Calculations on a Si atom occupying an As lattice site (next to 3 Hf and 3 Mn) in trigonal MnHfAs<sub>2</sub> (space group No. 164) (substituted fraction x = 1/16) with optPBE-vdW (remark: doubtful: it includes the strain energy of another functional's geometry) yield a substitution energy E<sub>sub</sub> of 0.84 eV.
Calculations on a Hf atom occupying a Cu lattice site in trigonal Cu<sub>2</sub>Al<sub>3</sub> (space group No. 164) (substituted fraction x = 1/12) with r2SCAN (remark: doubtful) yield a substitution energy E<sub>sub</sub> of 1.98 eV.